We ran r²SCAN on a Ga vacancy near the interface of SiO2 on the polar faces of GaN (5.9 Å into the GaN from interface 1, the Ga face, (0001), of GaN against SiO2, at a site bonded to 4 N) (remark: one site in one model; not converged with the cell's size; an unsure charge correction; the same calculation in HSE06 missed its lab check) and found that its -1/-2 CTL relative to the GaN VBM is 1.18 eV and its -2/-3 CTL relative to the GaN VBM is 1.62 eV.